1. rock-salt BaS: PW91 calculated smallest direct gap 2.336 eV; vs experiment: smallest direct gap = 3.94 eV (NaCl type, single crystal, 2 K, direct gap at X point)